Simulation summary

1. Mg2Ge (magnesium germanide) in P4/nmm, tetragonal: r2SCAN average volume per atom 20 Å³ per atom
2. Be4Cd3Se8Zn in P1, triclinic: r2SCAN average volume per atom 22 Å³ per atom